Q: What does DFT-HSE06 give for a-In-Ga-Zn-O (In:Ga:Zn = 10:1:1) containing an H_i defect (Fermi level at the conduction band minimum (CBM), statistics over 28 possible electron trap sites) (remark: a learned potential made the glass)?
A: The share of sites whose stable charge is +1 is 100 %.

Q: What does HSE06 (relaxed in HSE06) give for an O vacancy holding one H in amorphous In-Ga-Zn oxide (In:Ga:Zn = 1:1:4) (18 sampled sites that can trap electrons, Fermi level at the conduction band minimum) (remark: a learned potential made the glass; not checked against measurements)?
A: The share of sites whose stable charge is +1 is 100 %.

Q: What does DFT-HSE06 give for V_OH defect (one H inside an O vacancy) in a-In-Ga-Zn-O with In:Ga:Zn = 1:2:1 (Fermi level at the conduction band minimum (CBM), statistics over 24 possible electron trap sites) (remark: a learned potential made the glass; not checked against measurements)?
A: The share of sites whose stable charge is +1 is 96 % and the share of sites whose stable charge is -1 is 4 %.

Q: What does DD-PBE0 give for an O vacancy holding one H in amorphous In-Zn oxide (In:Zn = 2:1) (18 sampled sites that can trap electrons, Fermi level at the conduction band minimum) (remark: a learned potential made the glass; not checked against measurements)?
A: The share of sites whose stable charge is +1 is 100 %.

Q: What does DFT-r2SCAN give for interstitial H in amorphous InGaZnO4 of low density (4.75 g/cm³) (32 sampled sites that can trap electrons, Fermi level at the conduction band minimum) (remark: a learned potential made the glass)?
A: The share of sites whose stable charge is +1 is 97 % and the share of sites whose stable charge is -1 is 3 %.

Task: estimate the HISS result for V_OH defect (one H inside an O vacancy) in a-In-Ga-Zn-O with In:Ga:Zn = 2:1:3 (Fermi level at the conduction band minimum (CBM), statistics over 19 possible electron trap sites) (remark: a learned potential made the glass; not checked against measurements).
Answer: share of sites whose stable charge is +1 95 % and share of sites whose stable charge is -1 5 %

Q: What does HISS give for V_OH defect (one H inside an O vacancy) in a-In-Ga-Zn-O with In:Ga:Zn = 2:3:1 (Fermi level at the conduction band minimum (CBM), statistics over 24 possible electron trap sites) (remark: a learned potential made the glass; not checked against measurements)?
A: The share of sites whose stable charge is +1 is 88 % and the share of sites whose stable charge is -1 is 12 %.

Task: estimate the HSE06 (relaxed in HSE06) result for an H-occupied O vacancy in amorphous Ga-Zn oxide with Ga:Zn = 1:5 (Fermi level at the conduction band minimum (CBM), statistics over 20 possible electron trap sites) (remark: a learned potential made the glass; not checked against measurements).
Answer: share of sites whose stable charge is +1 100 %